Simulation summary

Formula; Space group; Case; Functional; Remark; Result
Al1 Rh1; Pm-3m; V dissolved, chemical potentials bounded by the elemental phases or spontaneous vacancy formation, competing compounds not considered; PBEsol on r2SCAN geometries; the same calculation in r2SCAN missed its lab check; "activation energy for Al-vacancy-mediated diffusion at equilibrium under Rh-rich conditions, referenced to the most stable site 2.88 eV; Q (V_Al mechanism, equilibrium, Al-rich, from the most stable site) 6.29 eV"
Al1 Sc1; Pm-3m; Bi dissolved, chemical potentials bounded by the elemental phases or spontaneous vacancy formation, competing compounds not considered; r2SCAN meta-GGA; "this method missed its lab check; this route is in doubt"; "activation energy for Al-vacancy-mediated diffusion at equilibrium under Sc-rich conditions, referenced to the most stable site 2.71 eV; Q (V_Al mechanism, equilibrium, Al-rich, from the most stable site) 3.69 eV"